Simulation summary

MgHg3S4 in I-42m | r2SCAN meta-GGA | calculated band gap 0.78 eV